First-principles data

Calculations on HfCrCSi (R3m, no. 160) with DFT-r2SCAN yield a calculated VBM–CBM gap of 0.00 eV.
Calculations on Sn₃MoSe₆Te₂ (Pm, no. 6) with HSEsol yield a calculated VBM–CBM gap of 0.00 eV.
Calculations on Sn₄ZnS₅ (tin zinc sulfide) (I4/mmm, no. 139) with BLYP yield a calculated VBM–CBM gap of 0.53 eV.
With DFT-r2SCAN, we obtain for SnCdHgSe₃ (tin cadmium mercury selenide) (P3m1, no. 156) a calculated VBM–CBM gap of 0.55 eV.
Calculations on Au₄Ag₅Sb₃ (gold silver antimonide) (P3m1, no. 156) with DFT-r2SCAN yield a calculated VBM–CBM gap of 0.00 eV.
Calculations on Hg₆S₃Se₂Te (Cm, no. 8) with DFT-r2SCAN yield a calculated VBM–CBM gap of 0.00 eV.
With DFT-HSE06, we obtain for ordered KCl₀.₈I₀.₂ (R3̄m, no. 166) a calculated VBM–CBM gap of 4.72 eV.
Calculations on stannite Cu₂ZnGeSe₄ (I4̄2m, no. 121) with DFT (LDA) yield a calculated VBM–CBM gap of 0.00 eV. When Cu2ZnGeSe4 (tetragonal) is measured, the band gap is 1.63 eV.
With DFT-PBE, we obtain for ordered Sc₀.₈₇₅In₀.₁₂₅N (C2/m, no. 12) (uniaxial strain ∥ [010]: +2.25%) a calculated VBM–CBM gap of 0.44 eV.
Calculations on wurtzite MgS with DFT-PBEsol yield a calculated VBM–CBM gap of 3.31 eV.
With DFT-PBE, we obtain for Al₃AsSb₂ (P3m1, no. 156) (ε_biax = -3% in the (101̄0) plane) a calculated VBM–CBM gap of 0.28 eV.
With GFN1-xTB (tight binding), we obtain for ordered WS₀.₂₅Se₁.₇₅ (P3m1, no. 156) a calculated VBM–CBM gap of 1.13 eV.
With GFN1-xTB (tight binding), we obtain for ordered Sn₀.₂Si₀.₈C (R3m, no. 160) ((101̄0) plane strained biaxially by +2%, remaining dimensions unchanged) a calculated VBM–CBM gap of 1.58 eV.
Calculations on KTaF₆ (potassium tantalum fluoride) (P4₂/mcm, no. 132) (in the unit cell of KBiF₆) with HSE06@PBE yield a calculated VBM–CBM gap of 8.94 eV.
With HSEsol, we obtain for ordered ZnS₀.₈Se₀.₂ (I4̄m2, no. 119) (ε_biax = -1.2% in the (001) plane) a calculated VBM–CBM gap of 2.93 eV.
With DFT (LDA), we obtain for intermetallic Cu₃Ag₃Sn₂ (R3m, no. 160) a calculated VBM–CBM gap of 0.00 eV.